Calculated properties

When Ga on Al's site next to a vacancy of Al in wurtzite AlN in P63mc (charge -1, spin 1, about C1 symmetry, nucleus: N with 3 Al at 1.87 to 1.89 Å, with the most spin) is calculated with HSE06 hybrid DFT, the ¹⁴N principal hyperfine coupling constant (smallest in magnitude) is -3.37 MHz, the ¹⁴N HFC principal value Aii (second largest in magnitude) is -3.52 MHz, the A(¹⁴N) principal value (largest in magnitude) is 51.7 MHz and the core-polarization contribution to the ¹⁴N isotropic hyperfine coupling constant is -18.2 MHz.